First-principles data

- orthorhombic HfOS (Pnma): r2SCAN+rVV10 density 7.84 g/cm³, energy above competing phases 120 meV/atom, cohesive energy 6.94 eV/atom
- tetragonal ScZrN2 (P4/mmm): r2SCAN energy of formation -2.1 eV per atom
- TaVB2 (Amm2): r2SCAN bulk modulus 291 GPa
- tetragonal ZnAl2GeSb4 (I-42m): r2SCAN net moment 0.0 μB per atom